DFT results

Task: estimate the r2SCAN on r2SCAN+rVV10 geometries result for a surface Ta atom (bonded to 5 N, and to O of the adsorbate; 0.6 Å below the adsorbate-free surface's top heavy atom) beside intact adsorbed EtOH on bare, distorted (100) surface of cubic TaN (surface concentration Γ = 0.65 nm⁻²) (remark: the thin slab distorts; the surface is metastable, as it has a lower form).
Answer: Bader charge of Ta (ground state) 1.85 e and Bader charge of Ta (with the core hole, counting its charge) 1.35 e